According to DFT-LDA, monoclinic ordered As<sub>0.5</sub>P<sub>0.5</sub>Bi<sub>2</sub> (space group Cm) (remark: doubtful: the cell and its end members may not have kept one structure) has an AsP<sub>5</sub>–AsBi<sub>5</sub> mixing energy (Cm endmembers as reference) of 50.54 meV atom⁻¹.